Formula & Space group & Case & Method & Surface energy [J/m2] & experiment \\
\hline
In & Fm-3m & (111) surface & r2SCAN+rVV10 & 0.50 & In (I4/mmm): mean surface energy = 0.674 J/m² (high temperature, near melting point) \\
Si$_{4}$Ti$_{5}$ (201) surface & P4$_{1}$2$_{1}$2, No. 92 & - & r2SCAN & 2.16 & - \\